We ran PET-MAD-S 1.6+D3(BJ) (machine-learned potential) on monoclinic Nb3Ta3As3Sb2P in C2, no. 5 (-2.25% isotropic strain within the (001) plane) (remark: without LO-TO splitting) and found that its highest phonon wavenumber at q = 0 (without LO–TO splitting) is 352 cm^-1.
When tetragonal NiPd4 in I4/mmm, no. 139 (uniaxially strained by +2% along [110]) is calculated with GGA-PBEsol (remark: without LO-TO splitting), the highest phonon wavenumber at q = 0 (without LO–TO splitting) is 245 cm^-1.
When tetragonal SnAlKO4 in I-4, no. 82 is calculated with DFT-LDA (remark: doubtful: it relaxed to a cell whose proportions differ from the given one's by over 8%; without LO-TO splitting), the highest phonon wavenumber at q = 0 (without LO–TO splitting) is 786 cm^-1.
We ran GGA-PBEsol on rhombohedral Na8SF6 in R-3, no. 148 (remark: without LO-TO splitting) and found that its highest phonon wavenumber at q = 0 (without LO–TO splitting) is 315 cm^-1.
When CuSiAsSe in R3m is calculated with SevenNet-l3i5 (machine-learned potential) (remark: without LO-TO splitting), the highest phonon wavenumber at q = 0 (without LO–TO splitting) is 351 cm^-1.
We ran GGA-PBEsol on cubic TiK2TeO6 in Fm-3m, no. 225 (constrained to the K2HfTeO6 lattice) (remark: without LO-TO splitting) and found that its highest phonon wavenumber at q = 0 (without LO–TO splitting) is 714 cm^-1.
When Li2ZnGeTe4 in I-4 is calculated with r²SCAN (remark: without LO-TO splitting), the highest phonon wavenumber at q = 0 (without LO–TO splitting) is 332 cm^-1.
We ran r²SCAN on tetragonal GaZrSc2C in P4/mmm, no. 123 (constrained to the Sc2TiGaC lattice) (remark: without LO-TO splitting) and found that its highest phonon wavenumber at q = 0 (without LO–TO splitting) is 779 cm^-1.
When rhombohedral Lu2CdSiO6 in R-3, no. 148 is calculated with r²SCAN (remark: without LO-TO splitting), the highest phonon wavenumber at q = 0 (without LO–TO splitting) is 741 cm^-1.
When orthorhombic Cu2SiS3 in Cmc21, no. 36 (-3% (001) biaxial strain, out-of-plane dimension fixed) is calculated with r²SCAN (remark: without LO-TO splitting), the highest phonon wavenumber at q = 0 (without LO–TO splitting) is 589 cm^-1.
We ran vdW-DF3-opt2 on monoclinic KHTe in P21/m, no. 11 (remark: without LO-TO splitting) and found that its highest phonon wavenumber at q = 0 (without LO–TO splitting) is 1954 cm^-1.
When Li2ScBiTe4 in P2/m (on the lattice of Li2YBiTe4) is calculated with PET-MAD-S 1.6 (machine-learned potential) (remark: without LO-TO splitting), the highest phonon wavenumber at q = 0 (without LO–TO splitting) is 215 cm^-1.